First-principles data

RbErZnSe3 (Cmcm)
functional: HSE06
lattice thermal conductivity along the a axis at 300 K from the Boltzmann transport equation with HSE06: 1.86 W/m·K
bb component of the lattice thermal conductivity tensor at 300 K (BTE with HSE06 force constants): 0.35 W/m·K
c-axis lattice thermal conductivity at 300 K from the Boltzmann transport equation with HSE06: 1.05 W/m·K
MFP below which phonons contribute 50% of κ_lat at 300 K (HSE06, BTE): 10.9 nm
mean phonon thermal conductivity κph at 300 K for isotopically pure material (Boltzmann transport, HSE06): 1.10 W/m·K
four-phonon scattering fraction for heat-carrying phonons at 300 K (BTE, HSE06): 21.0 %

Rb3PtO4 (I4/mmm)
functional: r²SCAN
maximum magnetic moment on an individual atom: 0.81 μB
volume magnetization μ0M: 0.00 T
FM stabilisation energy against the most favourable competing order: -8 meV per magnetic atom

α-HgS, temperature: 600, bands: hse06, doping: 20
functional: Boltzmann transport with scattering in proportion to the density of states (r2SCAN's bands fitted to HSE06's, with spin-orbit coupling)
Seebeck coefficient at 600 K and an electron concentration of 10²⁰ cm⁻³ with a scattering rate proportional to the density of states: -82 μV/K
thermopower at p = 10²⁰ cm⁻³ and T = 600 K with a scattering rate proportional to the density of states: 268 μV/K

Sc3InS6 (R3)
functional: AMSET without the carriers' screening of phonons (r2SCAN's bands fitted to HSE06's, with spin-orbit coupling)
hole mobility at 600 K (AMSET): 7 cm²/Vs
(S²σ)_max for hole doping (AMSET, T = 600 K): 6.6 μW/(cm K²)
S (AMSET, p = 10¹⁹ cm⁻³, T = 600 K): 405 μV/K
dimensionless figure of merit at 600 K, optimized over hole concentration, for an assumed phonon thermal conductivity: 0.28
AMSET hole mobility along the second-best axis at 600 K: 6 cm²/Vs
1/τ_POP (holes, pure crystal, 600 K): 220.8 per ps